Q: What does DFT (r2SCAN) give for KCuGeS3 (P2221)?
A: The elastic shear modulus is 26 GPa and the Young's modulus E is 67 GPa.

Task: estimate the r2SCAN+rVV10 result for Nb$_3$MoTe$_6$OF$_{23}$ (P1).
Answer: elastic shear modulus 6 GPa and Young's modulus E 16 GPa

Task: estimate the DFT (r2SCAN) result for Zr$_3$In$_2$C$_2$ (P$\bar{3}$m1).
Answer: elastic shear modulus 52.4 GPa and Young's modulus E 137 GPa

Task: estimate the DFT (r2SCAN) result for Sm$_2$HfN$_3$ (Fddd).
Answer: elastic shear modulus 135 GPa and Young's modulus E 327 GPa

Task: estimate the DFT (r2SCAN) result for Zr3Ta2Ga3C (Cmcm).
Answer: elastic shear modulus 89 GPa and Young's modulus E 222 GPa

Q: What does DFT (r2SCAN) give for InSnTe$_2$ (R$\bar{3}$m)?
A: The elastic shear modulus is 16 GPa and the Young's modulus E is 43 GPa.

Q: What does r2SCAN+rVV10 give for SnTe5 (P2/m)?
A: The elastic shear modulus is 12 GPa and the Young's modulus E is 33 GPa.

Q: What does r2SCAN+rVV10 give for Ag$_8$Hg$_3$HfSn$_3$TcTe$_8$Se$_8$ (C2)?
A: The elastic shear modulus is 10 GPa and the Young's modulus E is 27 GPa.

Task: estimate the DFT (r2SCAN) result for Na4AgAsSe (Imma).
Answer: elastic shear modulus 16 GPa and Young's modulus E 40 GPa

Q: What does DFT-PBEsol give for NaNi17CuIn36Sn5 (P1)?
A: The elastic shear modulus is 46 GPa and the Young's modulus E is 118 GPa.

Q: What does DFT (r2SCAN) give for Tc$_3$C$_2$ (P6$_3$/mmc)?
A: The elastic shear modulus is 233 GPa and the Young's modulus E is 579 GPa.

Q: What does DFT (r2SCAN) give for Sc3HfN4 (Pm-3m)?
A: The elastic shear modulus is 184 GPa and the Young's modulus E is 437 GPa.

Task: estimate the DFT (r2SCAN) result for Zr$_2$FeCo$_5$B$_2$ (P4/mbm).
Answer: elastic shear modulus 123 GPa and Young's modulus E 308 GPa

Q: What does DFT (r2SCAN) give for AgMgAsS3 (P213)?
A: The elastic shear modulus is 12 GPa and the Young's modulus E is 32 GPa.

Q: What does DFT-PBEsol give for Ga$_3$Zr$_8$Si$_5$Te$_8$ (P$\bar{4}$m2)?
A: The elastic shear modulus is 71 GPa and the Young's modulus E is 173 GPa.

Task: estimate the r2SCAN+rVV10 result for Li$_2$AgI$_3$ (C2/m).
Answer: elastic shear modulus 14 GPa and Young's modulus E 36 GPa

Task: estimate the DFT (r2SCAN) result for CoPt$_5$P (P4/mmm).
Answer: elastic shear modulus 83 GPa and Young's modulus E 223 GPa

Task: estimate the DFT (r2SCAN) result for SrRh$_2$O$_4$ (Pnma).
Answer: elastic shear modulus 87 GPa and Young's modulus E 227 GPa

Q: What does r2SCAN+U give for Li$_2$MnSnO$_4$ (P4$_1$)?
A: The elastic shear modulus is 52 GPa and the Young's modulus E is 133 GPa.

Task: estimate the DFT (r2SCAN) result for InAsO$_3$ (Pnma).
Answer: elastic shear modulus 61 GPa and Young's modulus E 157 GPa

Q: What does r2SCAN+rVV10 give for Bi$_3$Sb$_2$Cl$_{15}$ (Cc)?
A: The elastic shear modulus is 10 GPa and the Young's modulus E is 24 GPa.

Q: What does DFT (r2SCAN) give for Ag2BiCu4O8 (P2/c)?
A: The elastic shear modulus is 15 GPa and the Young's modulus E is 41 GPa.

Task: estimate the DFT (r2SCAN) result for Ra$_2$GeO$_4$ (Cmce).
Answer: elastic shear modulus 20 GPa and Young's modulus E 55 GPa

Task: estimate the r2SCAN+rVV10 result for Pt$_2$Cu (C2/m).
Answer: elastic shear modulus 82 GPa and Young's modulus E 223 GPa

Q: What does DFT (r2SCAN) give for TaBO$_4$ (I4$_1$/a)?
A: The elastic shear modulus is 159 GPa and the Young's modulus E is 410 GPa.

Task: estimate the DFT (r2SCAN) result for Ir3Si2 (P-3m1).
Answer: elastic shear modulus 115 GPa and Young's modulus E 301 GPa

Q: What does DFT (r2SCAN) give for MgBeSi2As4 (I-4)?
A: The elastic shear modulus is 44 GPa and the Young's modulus E is 109 GPa.

Q: What does DFT (r2SCAN) give for FeRhSi$_2$ (P2$_1$)?
A: The elastic shear modulus is 100 GPa and the Young's modulus E is 256 GPa.

Q: What does r2SCAN+rVV10 give for Cs2NaGdH6 (Fm-3m)?
A: The elastic shear modulus is 14 GPa and the Young's modulus E is 34 GPa.

Q: What does r2SCAN+U give for orthorhombic LuFeO$_3$ (Pnma)?
A: The elastic shear modulus is 92 GPa and the Young's modulus E is 238 GPa.

Task: estimate the DFT (r2SCAN) result for tetragonal Heusler Rh$_2$CoSb.
Answer: elastic shear modulus 84 GPa and Young's modulus E 221 GPa

Task: estimate the r2SCAN+rVV10 result for Hf$_{16}$Ta$_4$TlC$_{16}$Sb$_8$ (C2/m).
Answer: elastic shear modulus 43 GPa and Young's modulus E 108 GPa